Simulation summary

- the aqueous cleavage of the Si-O bond of SiF3-OSi(OH)3 (a cluster model of SiO2) by H2PO4⁻, 3 further explicit waters, etchant at 1 mol/L, associative path: ωB97M-V/SMD//B3LYP-D4 (remark: this method missed its lab check; the change with temperature is unreliable) maximum Gibbs energy rise from the reactants or any minimum to a later transition state at 80 °C 35.9 kJ/mol, decadic logarithm of the Eyring–Polanyi rate per bond in s⁻¹ at 80 °C with etchant at 1 mol dm⁻³ 7.6, maximum Gibbs energy rise from the reactants or any minimum to a later transition state at 160 °C 38.7 kJ/mol, decadic logarithm of the Eyring–Polanyi rate per bond in s⁻¹ at 160 °C with etchant at 1 mol dm⁻³ 8.3
- Mo self-diffusion along the Σ17 (530)[001] symmetric tilt grain boundary in bcc Mo: RPBE (remark: the same calculation in r2SCAN missed its lab check) sum of migration energy along [001] and any defect formation energy 2.13 eV, sum of migration energy along [3-50] and any defect formation energy 2.27 eV
- H-saturated Si(100)-2×1 (two H per dimer, one on each Si), band of the bend of SiH bonded to three Si (6 modes per cell) at the reacting site before the step Si-H* + Si(nPr)Cl3 → Si-Si(nPr)Cl2* + HCl, 1.2 nm² per periodic cell: DFT (PBEsol) (remark: not checked against measurements) out-of-plane IR intensity per cell 0.5 km/mol
- free-standing (111) slab of monoclinic (P21/c) Hf0.5Zr0.5O2 with 5 cation layers, alternating Hf/Zr layers, coverage of 1 HF per 49 Å² surface cell on each side: PBEsol on r²SCAN+rVV10 geometries (remark: not checked against measurements; sensitive to the arrangement of H) absolute difference in E_vac between the top and bottom surfaces 0.02 eV
- reaction of NH3 with Si(OH)3–OSiH3 (model compound for SiO2) that cleaves the Si–O linkage in aqueous solution, extra explicit waters: 3, etchant: 1 M, mechanism: associative: ωB97M-V/C-PCM//B3LYP-D4 (remark: this method missed its lab check; the change with temperature is unreliable) decadic logarithm of the Eyring–Polanyi rate per bond in s⁻¹ at 80 °C with etchant at 1 mol dm⁻³ -6.0
- fluorinated α-Al2O3(0001), θ(F) = 10.2 nm⁻², reaction Al(OCH3)* + F* + Si(CH3)3(OCH3)(g) → Al(OCH3)2* + SiF(CH3)3(g) at a top Al atom (originally bonded to 3 F and 3 O), rebuilt surface structure, A_cell = 1.37 nm²: r²SCAN+rVV10 (remark: not checked against measurements; the starting site has a lower form; the surface has many rebuilt forms, and lower ones may exist) ligand uptake energy (negative = exothermic) -0.68 eV
- gaseous Ga(MeCp)Me, name: methyl(methylcyclopentadienyl)gallium: ωB97M-V//ωB97X-D3(BJ) Ga 4s character of the excess-electron orbital in the rearranged anion 35 %, Ga 4p character of the excess-electron orbital in the rearranged anion 27 %, C 2p character of the excess-electron orbital in the rearranged anion 26 %, C 2s character of the excess-electron orbital in the rearranged anion 4 %, contribution from outside the free atoms' occupied shells to the added electron's orbital in the rearranged anion 4 %, square root of the mean-square radius of the rearranged anion's excess-electron orbital 2.0 angstrom
- diffusion of the Si vacancy along the metastable form of the coincidence interface of Si-terminated NiSi2(111) with N-terminated TiN(111), near-coincidence 7:12 cell, rotated through 10.9°, TiN layer under -2.8% and -2.8% in-plane strain: DFT (PBEsol) (remark: the same calculation in r2SCAN missed its lab check; an idealized interface; the clean interface may be only metastable) E_seg relative to the same defect in bulk NiSi2 (negative = bound) -0.11 eV
- amorphous In-Ga-Zn oxide (In:Ga:Zn = 10:1:1), In atom (bonded to 6 O; 3.96 Å from the defect) at interstitial H (charge +1; as a hydroxyl; nearest metals Zn at 2.2 Å, In at 2.6 Å, In at 2.7 Å, In at 2.8 Å and In at 2.9 Å): HSE06 on r²SCAN geometries (remark: such values missed their lab check, which had only other elements; a learned potential made the glass) ¹¹⁵In C_Q 82 MHz
- SiCl2 surface species on an WSi2(112) slab (tetragonal, Si-terminated): RPBE//rev-vdW-DF2 (remark: the same calculation in rev-vdW-DF2 missed its lab check) adsorption energy, with more negative values meaning stronger binding -1.48 eV, ΔE_form with HCl, SiH4 and H2 gases as the energy reference -1.56 eV
- hexagonal La2O3 (space group P-3m1), Si on La's site: DD-RSH-CAM (remark: this charge state isn't settled) nearest-neighbour Si–O distance, charge state +1 1.63 angstrom, distance of the Si atom from the lattice site, charge +1 0.91 angstrom, nearest-neighbour Si–O distance, charge state -1 1.71 angstrom, distance of the Si atom from the lattice site, charge -1 0.98 angstrom
- IrF6* + H* → IrF5* + HF* on IrAl(110) (Al/Ir termination): r²SCAN+rVV10//rev-vdW-DF2 (remark: this method puts whole depositions too far uphill; the surface itself rearranges) reaction energy for separately adsorbed reactants and products -0.84 eV
- methylated amorphous SiO2 with 2.8 Si-CH3/nm² and 1.4 OH/nm² (model of SiOCH), H2 adsorbed on a full inhibitor layer of (diethylamino)trimethylsilane (bound by SiMe3(NEt2) + H* → SiC3H9* + C4H11N; 0.7 per nm²), in-plane cell area 1.45 nm²: r²SCAN+rVV10 (remark: this method missed its lab check on layers' densities and losses; one patch of a glass that a learned potential made; the slab may have a lower form) energy of molecular adsorption, with negative values meaning bound -0.07 eV
- the gas-phase silylation ZnCl2 + Si2H6 → Zn(SiH3)Cl + SiH3Cl: PBE0-D3(BJ)//ωB97X-D3(BJ) (remark: not checked against measurements) heat of reaction ΔH at 298 K -1.6 kJ/mol
- clean NiAl(110) slab, surface Al atom (bonded to 6 Ni and 4 Al, and to C of the adsorbate; level with the adsorbate-free surface's top heavy atom) beside reacted CF (split into C (on Al and Ni) and F (on Al)), surface concentration Γ = 1.08 nm⁻²: PBEsol ΔSCF on r²SCAN+rVV10 geometries (remark: its lab check passed, but had no case like this; its calibration, in a metal, may not carry over; other products may be lower) Al 2p3/2 core-electron binding energy (CEBE) from E_F on a scale anchored to one measured line 72.64 eV
- H-doped InGaZnO4 (R3m, 6.25% of O sites substituted, 3.1×10²¹ cm⁻³), crystal with Ga and Zn in separate layers, periodic array of neutral dopants, site beside 1 Ga and 3 Zn, at the undoped r2SCAN lattice, no spin-orbit coupling: HSE06 on r²SCAN geometries (remark: not checked against measurements) height of the Fermi level above the conduction band bottom for rigid-band doping of the pure crystal to the same free-electron density 2.006 eV, rigid-band density of states at the Fermi level of the undoped host at the same electron concentration 3.2e+21 per eV per cm³